Computed values

At the r2SCAN meta-GGA level, La4Ga2O9 (P21/c) shows a K0 of 116 GPa.
According to r2SCAN+U, Ta2VO6 (P42/mnm) has a K0 of 206 GPa.
At the r2SCAN+U level, Ag2FeGaO4 (P-3m1) shows a K0 of 154 GPa.
According to r2SCAN meta-GGA, Zr6MnFe5 (Immm, #71) has a K0 of 101 GPa.